r2SCAN+U, without spin-orbit coupling, at 300 K predicts that Sc₂FeCuO₅ (space group P6̄m2) has a density-of-states mass of the electrons of 3.92 mₑ and a density-of-states mass of the holes of 8.06 mₑ.